Computed values

| Formula | Symmetry | System | Method | Remark | Result |
|---|---|---|---|---|---|
| intermetallic CaAg | Cmcm | (010) face, 11.4 Å slab | LDA | doubtful | density of states within about 0.2 eV of the Fermi energy 0.667 states/eV per atom |
| indium scandium nitride (InSc2N3) | Immm | (010) face, 6.8 Å slab | PBEsol | - | electron affinity χ 3.00 eV |